Simulation summary

Task: estimate the HSE06 hybrid DFT result for the (100) Cs2SnBrI3 surface [Immm] (11.5-Å-thick slab).
Answer: calculated bandgap 1.85 eV

Q: What does vdW-DF2 give for Cs_Rb in RbCu2I3 [Pnma] (1 in every 8 substituted) (remark: doubtful: it includes the strain energy of another functional's geometry)?
A: The substitution energy is -0.22 eV.